Q: What does r2SCAN give for an O atom (bonded to 3 Ga and 1 Zn; 3.96 Å from the defect) at an O vacancy holding one H (charge +1; as H on metal; the missing O was bonded to 3 Ga; nearest metals Ga at 1.9 Å, Ga at 2.0 Å, Ga at 2.3 Å, Ga at 3.4 Å and Ga at 3.4 Å) in non-crystalline Ga-Zn oxide of metal composition Ga:Zn = 5:1 (remark: not checked against measurements; a learned potential made the glass; without the cell's charged background, about 0.2 eV higher per unit of positive charge; with the core hole its sign may differ)?
A: The initial-state O 1s core-level binding energy shift relative to the O average in the defect-free film is -0.12 eV and the initial-state contribution to the O 1s binding energy shift, referenced to the same atom with no defect present is -0.06 eV.